Computed values

Task: estimate the B2GP-PLYP-D3(BJ)//ωB97X-D3(BJ) result for the gas-phase dissociative ionization e⁻ + AlH(NHtBu) → Al(NHtBu)⁺ + H + 2 e⁻ (remark: not checked against measurements).
Answer: thermodynamic energy threshold E_thr at 0 K 9.51 eV

Q: What does ωB97M-V//ωB97X-D3(BJ) give for the gas-phase dissociative ionization e⁻ + TaEtCl → TaCl + C2H5⁺ + 2 e⁻ (remark: not checked against measurements; a ground state's spin is unsure)?
A: The thermodynamic energy threshold E_thr at 0 K is 11.16 eV.

Q: What does PBE0-D3(BJ)//ωB97X-D3(BJ) give for the gas-phase electron-impact dissociative ionization e + SiH₂Cl₂ → SiH₂Cl⁺ + Cl + 2e (remark: not checked against measurements)?
A: The thermodynamic energy threshold E_thr at 0 K is 12.59 eV.

Q: What does ωB97M-V//ωB97X-D3(BJ) give for dissociative ionization of gaseous NCO into CN + O⁺ + 2 e⁻ by electron impact (parent molecule: the neutral radical of the isocyanato ligand) (remark: not checked against measurements; unsure, as CCSD(T) disagrees)?
A: The thermodynamic energy threshold E_thr at 0 K is 19.95 eV.

Q: What does ωB97M-V//ωB97X-D3(BJ) give for gas-phase dissociative attachment (e + Ti(OH)₄ → OH⁻ + Ti(OH)₃) (remark: not checked against measurements)?
A: The thermodynamic energy threshold E_thr at 0 K is 2.64 eV.

Q: What does r²SCAN-D4//ωB97X-D3(BJ) give for formation of a rearranged Si(SiCl₃)⁺ ion via e⁻ + Si(SiCl₃)Cl → Si(SiCl₃)⁺ + Cl + 2e⁻ in the gas phase (remark: not checked against measurements)?
A: The thermodynamic energy threshold E_thr at 0 K is 11.60 eV.

Task: estimate the r²SCAN-D4//ωB97X-D3(BJ) result for the gas-phase electron-impact dissociative ionization e + TiClBr₃ → TiClBr₂⁺ + Br + 2e (remark: not checked against measurements).
Answer: thermodynamic energy threshold E_thr at 0 K 11.99 eV

Task: estimate the ωB97M-V//ωB97X-D3(BJ) result for the gas-phase dissociative electron attachment e⁻ + EtPO3H2 → PO(OH)2 + C2H5⁻ (parent molecule: ethylphosphonic acid) (remark: not checked against measurements).
Answer: thermodynamic energy threshold E_thr at 0 K 4.15 eV